{"formula": "NaAgClBr", "sg": "R3m", "xc": "PBE", "lowest optical phonon at the zone centre (negative if imaginary) [cm⁻¹]": 57.06, "mean electronic relative permittivity": 3.637}
{"formula": "GaAlSb2", "sg": "Cm", "xc": "PBEsol", "calculated band gap [eV]": 0.4}
{"formula": "CoNiAl", "sg": "Cm", "case": "-1% biaxial strain in the (001) plane", "xc": "PET-OMat-S (machine-learned potential)", "volume [Å³/atom]": 11}
{"formula": "monoclinic CoGe", "case": "+2.4% biaxial strain in the (001) plane, other dimensions held", "xc": "PBEsol", "mean distance to the nearest neighbour [Å]": 2.399, "shortest distance from Ge to its first shell of neighbours [Å]": 2.389, "longest distance from Ge to its first shell of neighbours [Å]": 2.560}
{"formula": "CuSnO3", "sg": "R-3", "xc": "SevenNet-0 (machine-learned potential)", "elastic constant C11 [GPa]": 207.2, "elastic constant C12 [GPa]": 196.8, "elastic constant C13 [GPa]": 114.2, "elastic constant C33 [GPa]": 180.7, "elastic constant C44 [GPa]": -78.05}
{"formula": "CuBiH4", "sg": "Cmmm", "case": "at 4 GPa", "xc": "optB88-vdW", "volume [Å³/atom]": 11}
{"formula": "SrSnS3", "sg": "Pnma", "case": "+1.5% uniaxial strain along [100]", "xc": "HSEsol", "calculated band gap [eV]": 1.5}
{"formula": "TaPdSi4", "sg": "F222", "case": "at 20 GPa", "xc": "LDA", "density of states within about 0.2 eV of the Fermi level [states/eV per atom]": 0.568}